Calculated properties

Q: What does HSE06 hybrid DFT give for Ga3PSb2 (P3m1, no. 156)?
A: The calculated band gap is 0.0 eV.

Q: What does r2SCAN meta-GGA give for BaAuZn2Si (I4mm, no. 107)?
A: The calculated band gap is 0.0 eV.

Q: What does HSE06 hybrid DFT give for SrCa3O4 (P-43m, no. 215)?
A: The calculated band gap is 4.3 eV.

Task: estimate the DFT (PBEsol) result for CaMgAg4Se8 (I-4, no. 82).
Answer: calculated band gap 0.0 eV

Q: What does vdW-DF3-opt2 give for NiAs-type SnCu (P6_3/mmc, no. 194)?
A: The calculated band gap is 0.0 eV.

Task: estimate the HSE06 hybrid DFT result for AlLaZnIn2 (I-4m2, no. 119) (on the lattice of MgLaZnIn2).
Answer: calculated band gap 0.0 eV

Q: What does DFT (PBEsol) give for CuSnBi (P63mc) (at 4 GPa)?
A: The calculated band gap is 0.0 eV.

Q: What does r2SCAN meta-GGA give for Li3Pb (Fm-3m, no. 225) (at 3 GPa)?
A: The calculated band gap is 0.0 eV.